the study of a defect (r2SCAN, against HSE06's band edges) run on HgGa4Sb4Te (R3m), interstitial Mg finished: defect's formation energy in mid-gap, under the growth that favours it = 1.55 eV, interstitial's formation energy in mid-gap, from its element = -0.15 eV
the study of a defect (r2SCAN, against HSE06's band edges) run on Cu2ZnSiSe2S2 (C2), Au on Cu's site finished: defect's formation energy in mid-gap, under the growth that favours it = 1.17 eV
the study of a defect (r2SCAN+rVV10, against HSE06's band edges, with one trapped carrier's self-interaction removed) run on Cs2Mo4O13 (P-1), O vacancy finished: defect's formation energy in mid-gap, under the growth that favours it = -0.13 eV
the study of a defect (r2SCAN+rVV10, against HSE06's band edges) run on hexagonal GaS, P interstitial defect finished: defect's formation energy in mid-gap, under the growth that favours it = 2.73 eV, interstitial's formation energy in mid-gap, from its element = 2.26 eV
the study of a defect (r2SCAN, against HSE06's band edges) run on Al₂Ge₂O₇ (C2/c, #15), Cl interstitial defect finished: defect's formation energy in mid-gap, under the growth that favours it = 3.12 eV, interstitial's formation energy in mid-gap, from its element = 1.92 eV
the study of a defect (r2SCAN, against HSE06's band edges) run on BeP₂ (C2/c, #15), Fe at the P position finished: defect's formation energy in mid-gap, under the growth that favours it = 3.02 eV
the study of a defect (r2SCAN, against HSE06's band edges) run on 8-MnP₄, Cr at the Mn position finished: defect's formation energy in mid-gap, under the growth that favours it = 0.20 eV
the study of a defect (r2SCAN+rVV10, against HSE06's band edges) run on Bi₃ScBa₃ (Cmce, #64), Cr at the Sc position finished: defect's formation energy in mid-gap, under the growth that favours it = 1.19 eV, defect's formation energy in mid-gap on its cheapest site, under the growth that favours it = 1.19 eV
the study of a defect (r2SCAN, against HSE06's band edges) run on orthorhombic Ru₂Si₃, Al interstitial defect finished: defect's formation energy in mid-gap, under the growth that favours it = 1.58 eV, interstitial's formation energy in mid-gap, from its element = 0.89 eV
the study of a defect (r2SCAN, against HSE06's band edges) run on wurtzite CdSe, Ni interstitial defect finished: defect's formation energy in mid-gap, under the growth that favours it = 1.19 eV, interstitial's formation energy in mid-gap, from its element = 1.19 eV
the study of a defect (r2SCAN, against HSE06's band edges) run on sillenite Bi₁₂GeO₂₀, Zn interstitial defect finished: defect's formation energy in mid-gap, under the growth that favours it = 1.56 eV, interstitial's formation energy in mid-gap, from its element = 0.46 eV
the study of a defect (r2SCAN+rVV10, against HSE06's band edges) run on AlInCu₂Te₄ (I4̄, #82), Co at the Cu position finished: defect's formation energy in mid-gap, under the growth that favours it = 0.61 eV
the study of a defect (r2SCAN, against HSE06's band edges, with one trapped carrier's self-interaction removed) run on beta-Ga2Se3 (Cc), Mg on Ga's site finished: defect's formation energy in mid-gap, under the growth that favours it = 0.33 eV, defect's formation energy in mid-gap on its cheapest site, under the growth that favours it = 0.33 eV
the study of a defect (r2SCAN+rVV10, against HSE06's band edges) run on PbS (Cmcm, #63), S self-interstitial finished: defect's formation energy in mid-gap, under the growth that favours it = 1.01 eV, interstitial's formation energy in mid-gap, from its element = 1.01 eV
the study of a defect (r2SCAN+rVV10, against HSE06's band edges) run on HgMgSeS (R3m, #160), O at the Se position finished: defect's formation energy in mid-gap, under the growth that favours it = 1.84 eV
the study of a defect (r2SCAN, against HSE06's band edges) run on Mo₂LaSbO₉ (C2/c, #15), Sn at the Sb position finished: defect's formation energy in mid-gap, under the growth that favours it = 1.34 eV